[DD-PBE0 on HSE06 geometries] 4H-SiC, substitutional Ru on the Si site, 4H polytype, charge +1, spin 1/2, on the hexagonal site of Si, about C1 symmetry, nucleus: Si with 4 C at 1.87 to 1.90 Å, 3.11 Å from the atom with the most spin (remark: sensitive to the k-mesh; rough, as it's sensitive to the k-mesh; the isotropic part lacks core polarization): ²⁹Si Fermi contact term = -16.6 MHz, A_dip(²⁹Si) (A∥ = A_iso + 2A_dip) = -2.54 MHz
[PBEsol on HSE06 geometries] diamond cubic Si (Fd-3m), In on Si's site next to Pt on Si's site, charge 0, spin 1/2, about Cs symmetry, nucleus: Si with 4 Si at 2.35 to 2.36 Å, 3.76 Å from the atom with the most spin, mean of 2 alike (remark: the isotropic part lacks core polarization): ²⁹Si Fermi contact term = -18.1 MHz, A_dip(²⁹Si) (A∥ = A_iso + 2A_dip) = -3.37 MHz
[DD-PBE0 on HSE06 geometries] β-Si3N4 (P63/m), vanadium (V, which isn't a vacancy) on Si's site, charge -2, spin 3/2, about Cs symmetry, nucleus: Si with 4 N at 1.65 to 1.77 Å, 3.0 Å from the atom with the most spin, mean of 2 alike (remark: the isotropic part lacks core polarization): ²⁹Si Fermi contact term = -9.82 MHz, A_dip(²⁹Si) (A∥ = A_iso + 2A_dip) = -0.76 MHz